Calculated properties

Within RPBE on rescaled PBEsol geometries, a freestanding 1.87 nm (111) film of CoAl (space group #221) (23-atomic-layer slab, Al termination on both surfaces, 300 K, current ∥ [1-21]) (remark: not checked against measurements) is found to have a width-normalised ballistic conductance for a chemical potential shift of -0.2 eV of 11.5 G₀/nm, a width-normalised ballistic conductance for a chemical potential shift of -0.1 eV of 11.3 G₀/nm, a width-normalised ballistic conductance for a chemical potential shift of +0.1 eV of 11.1 G₀/nm and a width-normalised ballistic conductance for a chemical potential shift of +0.2 eV of 10.5 G₀/nm.
A freestanding 4.97 nm (0001) film of Os (space group #194) (23 monolayers, 300 K, transport along [11-20]) was studied in r2SCAN (remark: not checked against measurements), where its width-normalised ballistic conductance for a chemical potential shift of -0.2 eV equals 75.8 G₀/nm, its width-normalised ballistic conductance for a chemical potential shift of -0.1 eV equals 75.8 G₀/nm, its width-normalised ballistic conductance for a chemical potential shift of +0.1 eV equals 79.3 G₀/nm and its width-normalised ballistic conductance for a chemical potential shift of +0.2 eV equals 79.3 G₀/nm.
A freestanding 1.06 nm (110) film of IrAl (space group #221) (5 atomic planes, ordered array of 7.9 N adatoms per nm² on the upper surface, at 300 K, current flow in the [001] direction) was studied in PBEsol + non-self-consistent spin-orbit coupling on rescaled r2SCAN geometries (remark: not checked against measurements), where its width-normalised ballistic conductance for a chemical potential shift of -0.2 eV equals 10.6 G₀/nm, its width-normalised ballistic conductance for a chemical potential shift of -0.1 eV equals 9.97 G₀/nm, its width-normalised ballistic conductance for a chemical potential shift of +0.1 eV equals 8.45 G₀/nm and its width-normalised ballistic conductance for a chemical potential shift of +0.2 eV equals 8.33 G₀/nm.
Within PBEsol + non-self-consistent spin-orbit coupling on rescaled r2SCAN geometries, a free-standing 0.68 nm thick (110) film of WSi2 (space group I4/mmm) (3 atomic layers, with 5.6 H atoms/nm² adsorbed in an ordered layer on the top face, 300 K, current along [1-10]) (remark: not checked against measurements) is found to have a width-normalised ballistic conductance for a chemical potential shift of -0.2 eV of 5.34 G₀/nm, a width-normalised ballistic conductance for a chemical potential shift of -0.1 eV of 5.13 G₀/nm, a width-normalised ballistic conductance for a chemical potential shift of +0.1 eV of 3.34 G₀/nm and a width-normalised ballistic conductance for a chemical potential shift of +0.2 eV of 3.65 G₀/nm.
A freestanding 1.84 nm (111) film of CoSi2 (space group #225) (conduction along [10-1] at 300 K, slab of 18 atomic layers cleaved to leave Si 0.77 Å above the underlying Co plane on each face, ordered array of 8.2 O adatoms per nm² on the upper face) was studied in PBEsol on rescaled r2SCAN geometries (remark: not checked against measurements), where its width-normalised ballistic conductance for a chemical potential shift of -0.2 eV equals 17.9 G₀/nm, its width-normalised ballistic conductance for a chemical potential shift of -0.1 eV equals 16.9 G₀/nm, its width-normalised ballistic conductance for a chemical potential shift of +0.1 eV equals 16.3 G₀/nm and its width-normalised ballistic conductance for a chemical potential shift of +0.2 eV equals 15.0 G₀/nm.
A freestanding 1.68 nm (10-10) film of MoP (space group #187) (asymmetric slab of 12 atomic layers, P-terminated top surface, T = 300 K, transport along [1-210]) was studied in PBEsol on rescaled r2SCAN geometries (remark: not checked against measurements), where its width-normalised ballistic conductance for a chemical potential shift of -0.2 eV equals 12.3 G₀/nm, its width-normalised ballistic conductance for a chemical potential shift of -0.1 eV equals 12.6 G₀/nm, its width-normalised ballistic conductance for a chemical potential shift of +0.1 eV equals 12.0 G₀/nm and its width-normalised ballistic conductance for a chemical potential shift of +0.2 eV equals 11.8 G₀/nm.
A freestanding 1.06 nm (10-10) film of Co (space group #194) (10-atomic-layer slab, Co termination on both sides, each cut 0.71 Å above the adjacent layer, 300 K, current ∥ [0001]) was studied in PBEsol (remark: not checked against measurements), where its width-normalised ballistic conductance for a chemical potential shift of -0.2 eV equals 13.7 G₀/nm, its width-normalised ballistic conductance for a chemical potential shift of -0.1 eV equals 13.7 G₀/nm, its width-normalised ballistic conductance for a chemical potential shift of +0.1 eV equals 15.0 G₀/nm and its width-normalised ballistic conductance for a chemical potential shift of +0.2 eV equals 15.2 G₀/nm.
Within RPBE on rescaled PBEsol geometries, a free-standing 0.69 nm thick (110) film of Pt (space group Fm-3m) (5 atomic layers, 300 K, current along [1-10]) (remark: not checked against measurements) is found to have a ballistic conductance per unit width of 17.1 G₀/nm, a ballistic conductance per unit area of 1.88 ×10¹⁵ S/m², a Sharvin conductance per unit area relative to the bulk value of 0.933 and a fraction of bulk conductivity at the same constant scattering time of 0.808.
Within r2SCAN, a freestanding 0.57 nm (001) film of TaP (space group #109) (thickness: 4 atomic layers, termination: asymmetric (Ta on top), temperature: 300 K, transport axis: in-plane <100> with the higher conductance) (remark: not checked against measurements; magnetic here, unlike the bulk, perhaps spuriously; functionals differ widely on its moments) is found to have a ballistic conductance per unit width of 2.88 G₀/nm, a ballistic conductance per unit area of 0.391 ×10¹⁵ S/m², a Sharvin conductance per unit area relative to the bulk value of 7.66, a fraction of bulk conductivity at the same constant scattering time of 4.92 and a ratio of majority-spin to total ballistic conductance of 54 %.
Within RPBE on rescaled r2SCAN geometries, a freestanding 2.95 nm (110) film of RuAl (space group #221) (14 atomic planes, ordered array of 7.9 F adatoms per nm² on the upper surface, at 300 K, current flow in the [1-10] direction) (remark: not checked against measurements; functionals differ widely on its moments) is found to have a ballistic conductance per unit width of 31.8 G₀/nm, a ballistic conductance per unit area of 0.824 ×10¹⁵ S/m², a Sharvin conductance per unit area relative to the bulk value of 0.621, a fraction of bulk conductivity at the same constant scattering time of 0.481 and a ballistic conductance relative to the clean film along the same crystal direction of 0.905.
A free-standing 2.29 nm thick (110) film of Rh (space group Fm-3m) (17 atomic layers, 300 K, current along [1-10]) was studied in PBEsol on rescaled r2SCAN geometries (remark: not checked against measurements; functionals differ widely on its moments), where its ballistic conductance per unit width equals 52.6 G₀/nm, its ballistic conductance per unit area equals 1.79 ×10¹⁵ S/m², its Sharvin conductance per unit area relative to the bulk value equals 0.771 and its fraction of bulk conductivity at the same constant scattering time equals 0.604.
Within r2SCAN, a freestanding 1.11 nm (111) film of Ir (space group #225) (5 atomic planes, ordered array of 7.8 N adatoms per nm² on the upper surface, at 300 K, current flow in the [10-1] direction) (remark: not checked against measurements; the adsorbed layer is unstable against desorbing as molecules) is found to have a width-normalised ballistic conductance for a chemical potential shift of -0.2 eV of 20.1 G₀/nm, a width-normalised ballistic conductance for a chemical potential shift of -0.1 eV of 20.6 G₀/nm, a width-normalised ballistic conductance for a chemical potential shift of +0.1 eV of 19.7 G₀/nm and a width-normalised ballistic conductance for a chemical potential shift of +0.2 eV of 20.2 G₀/nm.
A freestanding 0.5 nm (100) film of Ta (space group #229) (3 monolayers, 300 K, transport along [011]) was studied in r2SCAN (remark: not checked against measurements), where its ballistic conductance per unit width equals 6.91 G₀/nm, its ballistic conductance per unit area equals 1.08 ×10¹⁵ S/m², its Sharvin conductance per unit area relative to the bulk value equals 0.634 and its fraction of bulk conductivity at the same constant scattering time equals 0.590.
Within r2SCAN, a freestanding 0.45 nm (110) film of MoSi2 (space group #139) (2 monolayers, 300 K, transport along [1-1-1]) (remark: not checked against measurements) is found to have a ballistic conductance per unit width of 4.02 G₀/nm, a ballistic conductance per unit area of 0.688 ×10¹⁵ S/m², a Sharvin conductance per unit area relative to the bulk value of 5.09 and a fraction of bulk conductivity at the same constant scattering time of 3.22.
Within PBEsol on rescaled r2SCAN geometries, a free-standing 0.77 nm thick (100) film of NiSi (space group Pnma) (12 atomic layers, both faces Si-terminated and cut 0.87 Å above the next Ni layer, with 5.4 H atoms/nm² adsorbed in an ordered layer on the top face, 300 K, current along [001]) (remark: not checked against measurements) is found to have a ballistic conductance per unit width of 4.93 G₀/nm, a ballistic conductance per unit area of 0.499 ×10¹⁵ S/m², a Sharvin conductance per unit area relative to the bulk value of 0.976, a fraction of bulk conductivity at the same constant scattering time of 0.341 and a ballistic conductance relative to the clean film along the same crystal direction of 1.19.
Within r2SCAN, a freestanding 0.91 nm (010) film of TiSi (space group #62) (5 monolayers, 300 K, transport along [001]) (remark: not checked against measurements; very sensitive to the Fermi level) is found to have a width-normalised ballistic conductance for a chemical potential shift of -0.2 eV of 3.30 G₀/nm, a width-normalised ballistic conductance for a chemical potential shift of -0.1 eV of 2.83 G₀/nm, a width-normalised ballistic conductance for a chemical potential shift of +0.1 eV of 3.93 G₀/nm and a width-normalised ballistic conductance for a chemical potential shift of +0.2 eV of 5.76 G₀/nm.
A free-standing 1.07 nm thick (111) film of NiAl (space group Pm-3m) (13 atomic layers, both faces Al-terminated, with 7.1 Cl atoms/nm² adsorbed in an ordered layer on the top face, 300 K, current along [1-21]) was studied in RPBE on rescaled r2SCAN geometries (remark: not checked against measurements), where its width-normalised ballistic conductance for a chemical potential shift of -0.2 eV equals 10.6 G₀/nm, its width-normalised ballistic conductance for a chemical potential shift of -0.1 eV equals 9.15 G₀/nm, its width-normalised ballistic conductance for a chemical potential shift of +0.1 eV equals 10.2 G₀/nm and its width-normalised ballistic conductance for a chemical potential shift of +0.2 eV equals 9.70 G₀/nm.
A freestanding 1.02 nm (100) film of Al3Sc (space group #221) (5 atomic layers, Al-terminated on both sides, ordered Cl adlayer of 6 atoms/nm² on the top surface, T = 300 K, transport along [011]) was studied in r2SCAN (remark: not checked against measurements), where its ballistic conductance per unit width equals 5.22 G₀/nm, its ballistic conductance per unit area equals 0.396 ×10¹⁵ S/m², its Sharvin conductance per unit area relative to the bulk value equals 0.693, its fraction of bulk conductivity at the same constant scattering time equals 0.576 and its ballistic conductance relative to the clean film along the same crystal direction equals 0.752.
Within RPBE on rescaled r2SCAN geometries, a freestanding 0.76 nm (110) film of Cu (space group #225) (6 atomic planes, ordered array of 5.5 Cl adatoms per nm² on the upper surface, at 300 K, current flow in the [001] direction) (remark: not checked against measurements) is found to have a width-normalised ballistic conductance for a chemical potential shift of -0.2 eV of 6.77 G₀/nm, a width-normalised ballistic conductance for a chemical potential shift of -0.1 eV of 7.10 G₀/nm, a width-normalised ballistic conductance for a chemical potential shift of +0.1 eV of 8.24 G₀/nm and a width-normalised ballistic conductance for a chemical potential shift of +0.2 eV of 8.06 G₀/nm.
A freestanding 0.44 nm (100) film of CoSi (space group #198) (8 atomic layers, both surfaces Co/Si-terminated and cut 1.32 Å above the next Co/Si plane, T = 300 K, transport along the higher-conductivity in-plane <100> direction) was studied in PBEsol on rescaled r2SCAN geometries (remark: not checked against measurements; functionals differ widely on its moments), where its ballistic conductance per unit width equals 3.75 G₀/nm, its ballistic conductance per unit area equals 0.663 ×10¹⁵ S/m², its Sharvin conductance per unit area relative to the bulk value equals 8.76, its fraction of bulk conductivity at the same constant scattering time equals 10.2 and its ratio of majority-spin to total ballistic conductance equals 45 %.
Within r2SCAN, a freestanding 0.59 nm (001) film of NbAs (space group #109) (asymmetric slab of 4 atomic layers, Nb-terminated top surface, T = 300 K, transport along the lower-conductivity in-plane <100> direction) (remark: not checked against measurements; magnetic here, unlike the bulk, perhaps spuriously) is found to have a width-normalised ballistic conductance for a chemical potential shift of -0.2 eV of 3.75 G₀/nm, a width-normalised ballistic conductance for a chemical potential shift of -0.1 eV of 2.96 G₀/nm, a width-normalised ballistic conductance for a chemical potential shift of +0.1 eV of 2.01 G₀/nm and a width-normalised ballistic conductance for a chemical potential shift of +0.2 eV of 2.35 G₀/nm.
A free-standing 4.03 nm thick (111) film of Ag (space group Fm-3m) (17 atomic layers, 300 K, current along [1-21]) was studied in PBEsol + non-self-consistent spin-orbit coupling on rescaled r2SCAN geometries (remark: not checked against measurements), where its ballistic conductance per unit width equals 43.7 G₀/nm, its ballistic conductance per unit area equals 0.850 ×10¹⁵ S/m², its Sharvin conductance per unit area relative to the bulk value equals 0.960 and its fraction of bulk conductivity at the same constant scattering time equals 0.934.
Within r2SCAN, a freestanding 0.63 nm (100) film of Mo (space group #229) (4 atomic planes, ordered array of 10.1 H adatoms per nm² on the upper surface, at 300 K, current flow in the [001] direction) (remark: not checked against measurements) is found to have a width-normalised ballistic conductance for a chemical potential shift of -0.2 eV of 9.29 G₀/nm, a width-normalised ballistic conductance for a chemical potential shift of -0.1 eV of 9.36 G₀/nm, a width-normalised ballistic conductance for a chemical potential shift of +0.1 eV of 7.81 G₀/nm and a width-normalised ballistic conductance for a chemical potential shift of +0.2 eV of 7.08 G₀/nm.
Within PBEsol + non-self-consistent spin-orbit coupling on rescaled r2SCAN geometries, a freestanding 0.76 nm (111) film of RuSi (space group #221) (9-atomic-layer slab, Si termination on both surfaces, 300 K, current ∥ [1-21]) (remark: not checked against measurements) is found to have a width-normalised ballistic conductance for a chemical potential shift of -0.2 eV of 7.34 G₀/nm, a width-normalised ballistic conductance for a chemical potential shift of -0.1 eV of 7.21 G₀/nm, a width-normalised ballistic conductance for a chemical potential shift of +0.1 eV of 6.01 G₀/nm and a width-normalised ballistic conductance for a chemical potential shift of +0.2 eV of 4.04 G₀/nm.